formula; symmetry; theory; volume-normalised absorption cross-section of a small spherical particle in water over 400–700 nm [μm²/μm³]; volume-normalised absorption cross-section of a small spherical particle in water over 700–1350 nm [μm²/μm³]
barium gold silicide Ba3Au2Si4; C2/m, no. 12; r²SCAN; 16; 7.5
intermetallic Cu4AuBi; F-43m, no. 216; r²SCAN; 17; 2.7
scandium silver germanide Sc3Ag4Ge2; P-62m, no. 189; r²SCAN; 16; 6.2
Pd2ZnSi; Cmcm; r²SCAN; 19; 5.3
tantalum ruthenium boride Ta7Ru6B8; P6/m, no. 175; r²SCAN; 8.2; 3.0
strontium calcium gold phosphide SrCaAu2P2; P-3m1, no. 164; r²SCAN; 11; 2.7
intermetallic SrY2Zn3; P4/mmm, no. 123; r²SCAN; 20; 7.2
Sc6FeGe2; P-62m; r²SCAN; 17; 5.5
RhPt6Cu5; Immm; r²SCAN; 15; 2.5
B2 Ge1 V5; I4/mcm, no. 140; r²SCAN; 12; 4.3
Sr3IrGe3; Cmcm; r²SCAN; 16; 5.0
bismuth platinum indium oxide BiPtInO6; P42nm, no. 102; r²SCAN; 8.1; 1.5
intermetallic Ca2Au3Bi; P6/mmm, no. 191; r²SCAN; 19; 9.8
intermetallic Ca3Pd; Pnma, no. 62; r²SCAN; 54; 5.9
intermetallic NaPd3Sn2; P6mm, no. 183; r²SCAN; 23; 5.2
calcium yttrium copper germanide Ca2YCu4Ge4; Immm, no. 71; r²SCAN; 16; 8.4
intermetallic Rh2PdPt; P4mm, no. 99; r²SCAN; 7.7; 1.5
intermetallic Pd12Zn3In; P4/mmm, no. 123; r²SCAN; 18; 5.2
HfIrPt2; P4/mmm; r²SCAN; 7.4; 4.1
scandium nickel tin silicide Sc3Ni4Sn2Si2; Immm, no. 71; r²SCAN; 14; 5.0
intermetallic TiTaZn; Cmme, no. 67; r²SCAN; 14; 5.0
Ni9InGe2; P4/mmm; r²SCAN; 19; 2.6
intermetallic Cr5Os; P4/mmm, no. 123; r²SCAN; 6.6; 2.6
intermetallic In5Ga3; Cmmm, no. 65; r²SCAN; 2.9; 0.72
titanium cobalt nickel germanide TiCoNiGe; I-4m2, no. 119; r²SCAN; 8.8; 3.5
titanium tantalum germanide Ti4TaGe3; I4/mcm, no. 140; r²SCAN; 12; 5.8
intermetallic Sr3Mg9Ag2; Immm, no. 71; r²SCAN; 29; 3.0
calcium palladium aluminum germanide CaPdAlGe2; I-4m2, no. 119; r²SCAN; 12; 7.5
tetragonal NbRu; -; r²SCAN; 7.5; 4.9
SmZn2Al2; I4/mmm; r²SCAN; 12; 4.8
intermetallic HfNi4Ga; F-43m, no. 216; r²SCAN; 13; 5.2
RhGaGe2; Cmcm; r²SCAN; 9.5; 3.4